DFT results

r2SCAN+rVV10 predicts that the etch step Cl2(g) → Cl (on 1 Al) + Cl (on 1 O), with the surface's O-Al formed (Cl2 breaking its Cl-Cl bond) on clean α-Al2O3(0001) surface (surface area of 1.37 nm² per cell) (remark: not checked against measurements) has an activation barrier (from the adsorbed state) of 0.40 eV, a transition-state energy (relative to the separated reactants) of -0.27 eV and a reverse barrier of 0.69 eV.
r2SCAN+rVV10 on rescaled rev-vdW-DF2 geometries predicts that Sn in place of one Al atom in the top plane of the Al-terminated NiAl(100) surface (remark: the same calculation in rev-vdW-DF2 missed its lab check on pure metals) has a segregation energy (from the like site 5.7 Å deep, negative if this site is favored) of -1.88 eV.
r2SCAN+rVV10//rev-vdW-DF2 predicts that CHCHCH adsorbed on Al/Cu-terminated θ-CuAl2(101) (remark: the same calculation in rev-vdW-DF2 missed its lab check; the surface itself rearranges) has a formation energy (against CH4(g) and H2(g)) of 4.04 eV.
HSE06-D3//r2SCAN+rVV10 predicts that N2 adsorbed on amorphous HfO2 with 6.7 F per nm² (coverage 0.84 per nm², intact) (remark: not checked against measurements; one small patch, and a learned potential made the glass; the surface is metastable, as it has a lower form) has an adsorption energy (negative if bound) of -0.37 eV.
TASK on r2SCAN geometries gives Si (Fd-3m) with Se on 3.12% of the Si sites (1.5×10²¹ cm⁻³) (periodic array of neutral dopants, at the undoped r2SCAN lattice, no spin-orbit coupling) (remark: not checked against measurements; its carriers are neither clearly free nor bound) a calculated mean energy of the impurity band in the gap (above the valence band edge) of 1.08 eV, a calculated bottom of the impurity band in the gap (above the valence band edge) of 0.46 eV, a calculated top of the impurity band in the gap (above the valence band edge) of 1.34 eV, a filling of the impurity band in the gap of 97 %, a share on Se of the impurity band in the gap of 14 % and a share on Se's neighbors of the impurity band in the gap of 37 %.
DFT-PBEsol predicts that cleavage along a (0001) plane doped with Ir at Co sites in Co (cobalt) (P63/mmc) (4.78 Ir atoms/nm² (1 per 4 primitive surface cells), charge-neutral supercell, cleaved between atomic layers 1.98 Å apart) has a largest atomic magnetic moment (at a rigid opening of 2.2 Å) of 1.78 μB and a largest atomic magnetic moment (rigidly separated, far apart) of 1.79 μB.
TASK gives the N-decorated V_O near the interface between Al2SiO5 and GaN(0001) (0.8 Å deep in a-Al2SiO5 on Ga-face GaN (0001), interface 1) (remark: one site in one model; the same calculation in HSE06 missed its lab check) a transition level above valence band of GaN (+2/0) of 0.61 eV and a transition level above valence band of GaN (0/-1) of 1.67 eV.
PBEsol with a finer k-mesh on r2SCAN+rVV10 geometries predicts that a ferroelectric Pca2_1 Hf0.5Zr0.5O2(001) film sandwiched between Ti-terminated TiN(111) electrodes under short-circuit conditions (8 cation planes thick, ordered alloy, rock-salt TiN strained to fit the film, single domain, polarization counted from cubic fluorite, with Sn in place of all the outermost cations at its top interface, polarized away from the top interface) (remark: the same calculation in HSE06 missed its lab check; an interface reacted; the film became distorted at an interface) has an electron barrier (interface that the polarization points away from) of 2.34 eV, an electron barrier (interface that the polarization points toward) of 0.52 eV, a hole barrier (interface that the polarization points away from) of 1.67 eV and a hole barrier (interface that the polarization points toward) of 3.50 eV.
r2SCAN-D4//ωB97X-D3(BJ) gives the reactant complex of the gas-phase abstraction Ni(dmap)2 + CH3 → Ni(CH3N(CH3)CH2C(CH3)O)(dmap) + CH4 (doublet; dmap: 1-dimethylamino-2-propoxide) (remark: not checked against measurements) an enthalpy at 298 K relative to the separated reactants of -69.2 kJ/mol.
PBEsol on rescaled r2SCAN geometries predicts that a free-standing 0.63 nm diameter [110] nanowire of Ru2Al3 (I4/mmm) (10 atoms per repeat, as Al6Ru4) has a density of states at the Fermi level of 1.03 states/(eV atom).
harmonic transition-state theory on RPBE//rev-vdW-DF2 predicts that the reaction Al(CH3)3* → Al(CH3)2* + CH3* on Rh(211) precovered with 1.7 acac per nm² (1.78 nm² cell, acac: acetylacetonate) (remark: any barrier to entering the layer is left out; only an estimate, as no saddle converged; may be too fast, as any rise to the separated fragments isn't counted) has a log10 of the reaction probability per collision from the gas (300 °C, if the layer doesn't block it) of -0.4.
hybrid DFT (HSE06) predicts that the W interstitial in ferroelectric lithium tantalate (R3c) (remark: a lower state may be missing; spin-orbit coupling matters here, and is left out; less sure for a partly filled d or f shell; the host's gap is unsure; the guest may have taken a host atom's site; this method missed its lab check) has a transition level above valence band (+2/0) of 4.41 eV and a transition level below conduction band (+2/0) of 1.02 eV.
RPBE on rescaled r2SCAN geometries gives an extra He atom in amorphous WN (mean over cells, most stable site half filled in equilibrium with ideal He gas) (remark: not checked against measurements; a learned potential made the glass) a log10 of the gas pressure in bar (25 °C) of 22.8, a log10 of the gas pressure in bar (100 °C) of 19.4 and a log10 of the gas pressure in bar (400 °C) of 13.4.
PBEsol ΔSCF on r2SCAN+rVV10 geometries gives a C atom (in C2H3O2; bonded to 3 H and C) of reacted acetic acid (split into C2H3O2 (on C) and H (on C)) on bare diamond(100), with symmetric dimers (2×1) (coverage 0.99 per nm²) (remark: not checked against measurements; other products may be lower) a core-level C 1s binding-energy shift (relative to C bonded to 3 H and C in gaseous AcOH) of -1.23 eV.
BEEF-vdW on rev-vdW-DF2 geometries predicts that an ordered monolayer of the carboxylic acid C8H8O2 (R-COOH → RCOO* + ½ H2, R = benzyl) on adsorbate-free Cu(111) surface (3.64 molecules/nm², 1 per cell) (remark: not checked against measurements) has a reaction energy per molecule (from the uncoated surface and the gas, negative if favourable) of -0.57 eV and a work function of the uncoated surface of 4.99 eV.
DD-PBE0 on HSE06 geometries predicts that a Co dopant on a Ti site in rutile titania (P42/mnm) (charge -2, spin 3/2, about D2h symmetry, nucleus: Co with 6 O at 2.05 to 2.08 Å, part of the defect and with the most spin) has a net spin on the atom (in its Voronoi cell) of 2.657 electrons.
r2SCAN+rVV10 gives one S atom on free-standing monolayer 1H-MoS2 with O in place of one S of the upper face (remark: not checked against measurements) a further energy gain over its best ordinary site (at a site where it displaces an atom of the sheet, at coarser settings) of 0.34 eV.
RPBE on rescaled r2SCAN geometries predicts that an extra O atom in amorphous Ti60Ni40 (mean over cells, most stable site half filled in equilibrium with ideal triplet O2 gas) (remark: not checked against measurements; a learned potential made the glass) has a log10 of the gas pressure in bar (25 °C) of -157.5, a log10 of the gas pressure in bar (100 °C) of -123.9 and a log10 of the gas pressure in bar (400 °C) of -64.6.
optB88-vdW//rev-vdW-DF2 gives CH3C(O)CC(CH3)O* dissociation to CH3CCC(CH3)O* + O* on the CoSi2(110) surface exposing both Co and Si (remark: the same calculation in rev-vdW-DF2 missed its lab check; the surface itself rearranges) an activation barrier from the adsorbed reactant of 0.68 eV.
r2SCAN+rVV10 gives acetic acid on the clean GaP(110) surface (coverage 0.80 × 10¹⁴ cm⁻², molecular state) a shortest bond from adsorbate O to surface Ga of 2.02 Å, a largest change in C-O bond length on adsorption of -0.048 Å, a largest change in O-H bond length on adsorption of 0.032 Å and a largest change in C-C bond length on adsorption of -0.013 Å.
rev-vdW-DF2 predicts that the band of the symmetric stretch of H bonded to Mo and Si (mixed with the antisymmetric stretch of H bonded to Mo and Si; 2 modes per cell) at the reacting site after the step SiH4 → SiH3* + H* on bare molybdenum (110) substrate (in-plane cell area of 1.1 nm²) (remark: such values missed their lab check in r2SCAN+rVV10; the product may have lower forms) has a harmonic wavenumber (intensity-weighted mean) of 1462 cm-1.
optB88-vdW//rev-vdW-DF2 gives Ru(EtCp)(dmpd) adsorbed on Ru(0001) precovered with 7.5 CO per nm² (1.59 nm² cell, dmpd: 2,4-dimethylpentadienyl) (remark: the same calculation in rev-vdW-DF2 missed its lab check on clean surfaces) an adsorption energy (negative if bound) of -1.74 eV and a change in adsorption energy from the clean surface (positive if weaker) of -0.25 eV.
DFT (r2SCAN) predicts that a F dopant on an O site neighboring an O vacancy in C-type scandia (at the global minimum of its migration energy profile) (remark: a rival form or path lies close; not checked against measurements) has a lowest principal value of the elastic dipole (positive if it expands the crystal) (charge +1, Fermi level at the valence band top) of -0.7 eV, a middle principal value of the elastic dipole (positive if it expands the crystal) (charge +1, Fermi level at the valence band top) of 1.4 eV and a highest principal value of the elastic dipole (positive if it expands the crystal) (charge +1, Fermi level at the valence band top) of 2.2 eV.
rev-vdW-DF2 predicts that the reaction SiF3N(CH3)2* → SiF2N(CH3)2* + F* on Ni/Si-terminated NiSi(010) (axes b < a < c) has a Si-F distance in the transition state (breaking bond) of 1.75 Å, a magnitude of the transition state's imaginary frequency (rigid slab) of 62 cm-1, a net Bader charge on the adsorbate in the transition state of -0.70 e and a zero-point correction to the forward barrier of -0.02 eV.